Within r2SCAN + SOC, n-type carriers in trigonal BaZrWO$_6$ (P-31c) is found to have a Seebeck coefficient at 900 K (doping 1e+18 per cm³) of -814 μV/K, a Seebeck coefficient at 900 K (doping 1e+19 per cm³) of -615 μV/K, a Seebeck coefficient at 900 K (doping 1e+20 per cm³) of -417 μV/K and a Seebeck coefficient at 900 K (doping 1e+21 per cm³) of -218 μV/K.